InGa2AlO6 [R3], -1.5% uniaxial strain along [0001]; HSE06@PBE; calculated minimum direct band gap: 4.506 eV
hexagonal ZrVS$_4$ [P$\bar{6}$m2], (0001) biaxial strain, ε = +1%; PBE+D3(BJ); perpendicular strain ε$_⊥$ along the (0001) normal: -0.510 %
tetragonal SnSi$_2$Ge$_3$ [I$\bar{4}$m2], (001) biaxial strain, ε = +1.5%; DFT (PBE); mean in-plane stress (negative in compression): 1.723 GPa
tetragonal CoPd$_2$Ni [P4/mmm], +3% biaxial strain in (110), no Poisson relaxation; DFT (PBE); magnetic moment per atom: 0.86 μ_B/atom
orthorhombic ordered W$_{0.75}$Mo$_{0.25}$Te$_2$ [Pmm2], (010) biaxial strain, ε = -1.5%; DFT (PBE) (remark: doubtful); electron effective mass m*: 0.41 m₀
SnCdO2 [P4mm]; r²SCAN+D3(BJ); hole effective mass (harmonic mean over directions): 0.734 m₀
rhombohedral LaAlO$_3$, at 6 gigapascals; DFT (PBEsol); volume strain ε$_V$: -2.830 %
alpha-Sc; DFT (PBE); average DOS within approximately ±0.4 eV of the Fermi level: 1.757 states/eV per atom; isotropic shear modulus μ (Hill approximation): 31.77 GPa; isotropic Young's modulus in the Voigt–Reuss–Hill (VRH) scheme: 79.77 GPa; elastic stiffness constant C$_{11}$: 100.8 GPa; elastic stiffness constant C$_{12}$: 37.64 GPa; elastic stiffness constant C$_{13}$: 27.99 GPa [experiment: shear modulus 29.1 GPa (α, close-packed hexagonal, 300 K), Young's modulus 75.2 GPa (α, hcp, 300 K), C11 98.1 GPa (α, close-packed hexagonal, single crystal, 300 K), C12 39.7 GPa (single crystal), C13 29.4 GPa (α, close-packed hexagonal, single crystal, 300 K)]
rhombohedral HfSi$_5$N$_8$ [R$\bar{3}$m]; PBE0@PBE; calculated minimum direct band gap: 3.962 eV
cubic TiGe [F$\bar{4}$3m]; DFT (PBEsol); calculated minimum direct band gap: 0.208 eV
hexagonal ZrWN$_2$ [P$\bar{6}$]; DFT (PBEsol); ΔE$_f$: -1.08 eV/atom
rhombohedral ordered Ba$_{0.5}$Ca$_{0.5}$F$_2$ [R$\bar{3}$m], (0001) biaxial strain, ε = +1%; PET-MAD-S 1.6 (machine-learned potential); average volume per atom: 16.8 Å³/atom
tetragonal ordered Hf$_{0.5}$Ti$_{0.5}$O$_2$ [I4$_1$/amd], in the unit cell of HfSiO$_4$; DFT (PBE) (remark: doubtful); ε(0): 19.6 [experiment: unstrained Hf0.5Ti0.5O2 (phase not stated): static permittivity 34.6 (ceramic, furnace-cooled (low) form)]
cubic InS [Fm$\bar{3}$m]; SCAN; average DOS within approximately ±0.2 eV of the Fermi level: 0.467 states/eV per atom; average Fermi velocity: 7.971 10⁵ m/s; isotropic shear modulus μ (Hill approximation): 12.34 GPa; isotropic Young's modulus in the Voigt–Reuss–Hill (VRH) scheme: 34.87 GPa; elastic stiffness constant C$_{11}$: 76.33 GPa; elastic stiffness constant C$_{12}$: 62.18 GPa
rhombohedral ordered ZnSe$_{0.5}$Te$_{0.5}$ [R3m], +3% strain applied along the [0001] axis; DFT (PBEsol); strain energy per atom: 5.926 meV/atom; σ (uniaxial, tension positive): 2.615 GPa
PdAuSn8 [C222]; DFT (PBE); cell parameter a: 6.635 Å; lattice constant b: 11.79 Å; cell length c: 6.551 Å; ρ: 8.117 g cm⁻³; ⟨d$_{NN}$⟩: 2.843 Å